Simulation summary

cubic perovskite barium titanium oxide, -0.8% biaxial strain in the (001) plane by rigid-ion Morse (force field) → strain energy 1.094 meV per atom, average in-plane stress (σ_xx + σ_yy)/2 (tensile > 0) -1.728 GPa
Sn₃GeSi₈ (space group Cm) by PET-OMat-S (machine-learned potential) (remark: without LO-TO splitting) → maximum zone-center phonon frequency (no LO-TO splitting) 441 cm^-1